Crystal, System, Theory, Remark, Activation barrier (from the adsorbed state) [eV], Transition-state energy (relative to the separated reactants) [eV], Reverse barrier (from the adsorbed products) [eV], "Overall barrier (largest rise from any state to a later one, desorption included) [eV]"
"alpha-cristobalite SiO2 (101) surface, single silanol coverage 4.9 /nm²", "reaction O-Si(SiCl3)Cl2* + H → O-Si(SiCl3)Cl* + HCl (ligand's removal by a hydrogen atom; following O-H* + Si2Cl6 → O-Si(SiCl3)Cl2* + HCl; the grafted Si is bonded to one O of the surface; SiCl3 = trichlorosilyl), 1.63 nm² supercell", RPBE//r2SCAN+rVV10, not checked against measurements, 0.40, 0.45, 0.61, 0.45
Cl/Si(111), "reaction AsH3(g) + Cl* → AsH2* + HCl(g) (exchange with a surface group; the two bonds swap partners) at a surface Si atom, cell area 1.15 nm²", HSE06-D3(BJ)//r2SCAN+rVV10 with a ωB97M-V cluster correction, not checked against measurements, 2.61, 2.43, 2.29, 2.61